Crystal & Space group & Functional & Work function φ [eV] \\
\hline
TmCoGa$_3$(100) surface & Pnma, No. 62 & DFT (r2SCAN) & 4.33 \\